DFT results

formula & symmetry & case & theory & result \\
\hline
Co2PtNi2Al5 & P4mm & neutral Al vacancy (next to 8 Co), 40-atom cell & DFT-r2SCAN & electronic DOS in a window of about ±0.4 eV centered on the Fermi energy 0.386 states/eV per atom \\
Pd$_{6}$Y$_{2}$Sb$_{3}$ & P31m, trigonal & - & DFT-r2SCAN & electronic DOS in a window of about ±0.4 eV centered on the Fermi energy 0.426 states/eV per atom \\
Ir$_{9}$ZrHf$_{2}$ & P4/mmm, tetragonal & tantalum at the hafnium position, 1 in every 4 substituted & r2SCAN+D3(BJ)+SOC & electronic DOS in a window of about ±0.4 eV centered on the Fermi energy 0.632 states/eV per atom \\
Zn$_{2}$Ag$_{3}$La & P6$_{3}$/mmc, hexagonal & - & DFT-PBEsol & electronic DOS in a window of about ±0.4 eV centered on the Fermi energy 0.468 states/eV per atom \\
paramelaconite (Cu$_{4}$O$_{3}$) & - & zinc at the copper position (4-fold site), 1 in every 16 substituted & DFT-r2SCAN & electronic DOS in a window of about ±0.4 eV centered on the Fermi energy 0.134 states/eV per atom; spin polarization near E$_{F}$ -9.46 %; net spin magnetisation per cell 6.937 μ_B; highest spin moment of any atom 0.628 μ_B \\
Pt2Cu3 & Pm & neutral Cu-on-Pt antisite (site 1 of 4), 30-atom cell & DFT-r2SCAN & electronic DOS in a window of about ±0.4 eV centered on the Fermi energy 0.487 states/eV per atom \\
NiPdGe & P4/nmm, tetragonal & arsenic at the germanium position, 1 in every 8 substituted & r2SCAN+SOC & electronic DOS in a window of about ±0.4 eV centered on the Fermi energy 0.307 states/eV per atom \\
In$_{2}$Ag$_{2}$MgBa & C2/m, monoclinic & rubidium at the barium position, 1 in every 4 substituted & DFT-PBEsol & electronic DOS in a window of about ±0.4 eV centered on the Fermi energy 0.472 states/eV per atom \\
Pt$_{4}$W & C2/m, monoclinic & zinc at the platinum position, 1 in every 24 substituted & mBEEF & electronic DOS in a window of about ±0.4 eV centered on the Fermi energy 0.702 states/eV per atom \\
SrRuIr2Ga4 & R-3m & Cu substituting for Ru, 1 in 4 & DFT-PBEsol & electronic DOS in a window of about ±0.4 eV centered on the Fermi energy 0.402 states/eV per atom \\
Bi$_{3}$In$_{3}$Se$_{8}$ & R$\bar{3}$m, rhombohedral & tellurium at the bismuth position, 1 in every 6 substituted & DFT-r2SCAN & electronic DOS in a window of about ±0.4 eV centered on the Fermi energy 0.233 states/eV per atom \\
MgVGaO4 & Imma & neutral Mg vacancy, 28-atom cell & DFT (LDA) & electronic DOS in a window of about ±0.4 eV centered on the Fermi energy 0.406 states/eV per atom; spin polarization near E$_{F}$ 71.50 %; net spin magnetisation per cell 5.305 μ_B; highest spin moment of any atom 1.198 μ_B \\
TaTi3Mo2Pt2 & I4mm & - & OFR2 & electronic DOS in a window of about ±0.4 eV centered on the Fermi energy 0.672 states/eV per atom \\
Bi$_{2}$SnAu$_{3}$ & Fmmm, orthorhombic & - & TM & electronic DOS in a window of about ±0.4 eV centered on the Fermi energy 0.459 states/eV per atom \\
ZnNiAs & F$\bar{4}$3m, cubic & aluminum at the zinc position, 1 in every 8 substituted & MS-PBEl & electronic DOS in a window of about ±0.4 eV centered on the Fermi energy 0.380 states/eV per atom \\
ordered Ta$_{2}$Ge$_{0.5}$Si$_{0.5}$ & P4/mcc, tetragonal & - & r2SCAN+SOC & electronic DOS in a window of about ±0.4 eV centered on the Fermi energy 0.491 states/eV per atom \\